Task: estimate the ωB97X-D3(BJ) result for gaseous SbF2Br⁻ (doublet, anion of: bromodifluoroantimony).
Answer: shortest distance from the central antimony atom to a ligand fluorine atom 1.933 angstrom, maximum centre-to-ligand Sb–F distance 2.025 angstrom, internuclear separation R(Sb–Br) 2.806 angstrom, smallest ∠(Br–Sb–F) 87 deg, largest Br–Sb–F bond angle 173 deg and bond angle ∠(F–Sb–F) 87 deg